NbVO5 [Pmn2_1], Mo_Nb center, doped with 25% molybdenum by HISS => computed largest eigenvalue gap in the neighborhood of the Fermi level 3.355 eV, computed highest occupied to lowest unoccupied eigenvalue gap 3.355 eV, M_tot per cell 1 Bohr magnetons
(100)-oriented Ti3Sn2N5 surface [C2/m], d_slab = 20.0 Å by PET-OMat-S (machine-learned potential) => surface energy γ -1.32 J/m²
Cs3CuF6 [P-1], neutral v_F center (site 3 of 3), pure-element reservoirs, 30-atom supercell by SevenNet-0 (machine-learned potential) (remark: doubtful) => formation energy 1.54 eV
Ti6N [P-31m], O_N center, on 1 of 4 sublattice sites by HSE06 hybrid DFT => substitutional energy -1.73 eV
CdPSe2S [C2/m], nanosheet, 2L by r2SCAN+D3(BJ) => cleavage energy 0.29 J/m²
PtBi2 [P-3m1], neutral Pt_i center, supercell size: 27 atoms, chemical potential limit: Bi-rich by r2SCAN meta-GGA => formation energy 0.21 eV
Ir2RhGa6 [P-3m1], Si_Ga center (next to 4 Ir), on 1 of 24 sublattice sites by DFT-LDA => average DOS within approximately ±0.4 eV of the Fermi level 0.430 states/eV per atom
Al5P3AsSb [R3m] by mTASK => computed direct gap E_g,dir 2.215 eV